Ba2ZnTeO6 (space group Fm-3m), -2% biaxial strain in the (001) plane; PBEsol; CBM effective mass: 0.21 m0
K2FCl (space group P4/mmm); PBEsol; CBM effective mass: 0.50 m0
GeS, sheet, on the lattice of SnS; revPBE; CBM effective mass: 0.31 m0
tetragonal BiOBr (space group P4/nmm), +1.5% uniaxial strain along [100], other dimensions held; LDA; CBM effective mass: 0.37 m0